Within HSE06, Sn3In2Se3Te3 [No. 12] is found to have a calculated band gap of 0.00 eV.